rev-vdW-DF2 run on CaIn7Pd2 (100) surface (I4/mmm), 6.9 Å thick film finished: density of states within about 0.2 eV of the Fermi level = 0.632 states/eV per atom
HSE run on FeKO6Ti2 (C2/c), fluorine on the oxygen site (F_O) (site 3 of 3), sublattice concentration 1/24 (remark: not the ground state) finished: substitution energy = -0.9 eV
MACE-MPA-0 (machine-learned potential) run on LiNbO3-type ZnSnO3 (R3c), Re substituting for Sn, 1 in 8 finished: substitution energy = 1.7 eV
r²SCAN run on fluorite calcium difluoride, cobalt on the calcium site (Co_Ca), sublattice concentration 1/8 (remark: doubtful: it includes the strain energy of another functional's geometry) finished: substitution energy = 6.5 eV
HISS run on ordered Rb1.5K0.5AgSb (Pm), tellurium on the antimony site (Te_Sb) (site 2 of 2), sublattice concentration 1/8 (remark: doubtful) finished: net spin moment of the cell = 1 μB
rev-vdW-DF2 run on ordered Hf0.5Zr0.5S1.25Se0.75 (Pm), neutral antisite sulfur on the selenium sublattice (S_Se) (site 3 of 3), 24-atom supercell, referenced to the pure elements (remark: doubtful: it includes the strain energy of another functional's geometry) finished: formation energy = -0.6 eV
rVV10 run on Ta3W (P4/mmm), hafnium on the tungsten site (Hf_W), sublattice concentration 1/8 (remark: doubtful: it includes the strain energy of another functional's geometry) finished: substitution energy = 0.5 eV
r²SCAN run on CrMo2N4W (P-6m2), neutral molybdenum vacancy (V_Mo), 32-atom supercell, referenced to the pure elements finished: formation energy = 0.2 eV